breaking of the Hf-O bond by HF(aq) in hafnium silicate modeled as the cluster HfF3-OSi(OH)3, 3 further explicit waters, etchant at 1 mol/L, a path on which the metal first binds the new group by ωB97M-V/C-PCM//B3LYP-D4 (remark: this method missed its lab check; the change with temperature is unreliable; the metal has fewer neighbors than in many solids, so may react far more easily than its film; the metal may hold too few waters; ωB97M-V's barriers on metals are below measured ones; forms with a further bridge, which can be much lower, were left out) -> log10 of the Eyring rate per bond in s⁻¹ (80 °C, 1 mol/L of etchant) 8.2
the aqueous cleavage of the Si-O bond of Si(OSi(OH)3)2(OH)-OSi(OH)3 (a cluster model of SiO2) by F⁻, 3 further explicit waters, etchant at 1 mol/L, associative path by PBE0-D3(BJ)/SMD//B3LYP-D4 (remark: this method missed its lab check; the change with temperature is unreliable) -> log10 of the Eyring rate per bond in s⁻¹ (80 °C, 1 mol/L of etchant) 2.8
the aqueous cleavage of the Si-O bond of Si(OH)2F-OSiH3 (a cluster model of SiO2) by acid hydrolysis with H3O⁺, 3 further explicit waters, etchant at 1 mol/L, associative path by r²SCAN-D4/SMD//B3LYP-D4 (remark: this method missed its lab check; the change with temperature is unreliable; probably too high, as the hydronium must stay beside the bond) -> log10 of the Eyring rate per bond in s⁻¹ (80 °C, 1 mol/L of etchant) -0.3, log10 of the Eyring rate per bond in s⁻¹ (160 °C, 1 mol/L of etchant) 0.1
H3PO4-mediated aqueous-phase hydrolysis of the Si–N linkage in SiH-NH at one vertex of a cage-like silicon nitride cluster, Si4(NH)6, carrying H at its other vertices, 3 further explicit waters, etchant at 1 mol/L, associative path by r²SCAN-D4/SMD//B3LYP-D4 (remark: this method missed its lab check; the change with temperature is unreliable; rough, as its top isn't a saddle; ωB97M-V's Si-N barriers are far below those from measured etch rates) -> log10 of the Eyring rate per bond in s⁻¹ (80 °C, 1 mol/L of etchant) 9.9, log10 of the Eyring rate per bond in s⁻¹ (160 °C, 1 mol/L of etchant) 8.8
aqueous cleavage of the Ge-Si bond of Ge(OSiH3)3-SiH3 (a cluster model of SiGe under its native oxide) by HF, 3 further explicit waters, etchant at 1 mol/L, direct path with no adduct by ωB97M-V/C-PCM//B3LYP-D4 (remark: this method missed its lab check; the change with temperature is unreliable; ωB97M-V's barriers for Ge and SiGe are far above those from measured etch rates) -> log10 of the Eyring rate per bond in s⁻¹ (80 °C, 1 mol/L of etchant) -18.2
aqueous Si(NH2)3-NHSi(CH3)3 + OH⁻ reaction (Si–N cleavage, SiCN cluster model), 3 further explicit waters, etchant at 1 mol/L, associative path by r²SCAN-D4/SMD//B3LYP-D4 (remark: this method missed its lab check; the change with temperature is unreliable; ωB97M-V's Si-N barriers are far below those from measured etch rates) -> log10 of the Eyring rate per bond in s⁻¹ (80 °C, 1 mol/L of etchant) 0.8
the aqueous cleavage of the Ge-O bond of Ge(OH)3-OGeH3 (a cluster model of GeO2) by water, 3 further explicit waters, in pure water, associative path by r²SCAN-D4/SMD//B3LYP-D4 (remark: this method missed its lab check; the change with temperature is unreliable) -> log10 of the Eyring rate per bond in s⁻¹ (80 °C, in pure water) 4.1, log10 of the Eyring rate per bond in s⁻¹ (160 °C, in pure water) 3.8
aqueous-phase scission of the tantalum–oxygen bond in TaO(OH)2-OTaO(OH)2 (a molecular model for Ta2O5) by H3PO4, 3 further explicit waters, etchant at 1 mol/L, a path on which the metal first binds the new group by r²SCAN-D4/SMD//B3LYP-D4 (remark: this method missed its lab check; the change with temperature is unreliable; the metal has fewer neighbors than in many solids, so may react far more easily than its film; the metal may hold too few waters; ωB97M-V's barriers on metals are below measured ones; forms with a further bridge, which can be much lower, were left out) -> log10 of the Eyring rate per bond in s⁻¹ (80 °C, 1 mol/L of etchant) 4.2, log10 of the Eyring rate per bond in s⁻¹ (160 °C, 1 mol/L of etchant) 5.7